Calculated properties

Crystal  Case  Functional  Lowest optical phonon at the zone centre (negative if imaginary) [cm⁻¹]
MgCl₂  two-dimensional crystal  DFT-r2SCAN  156.7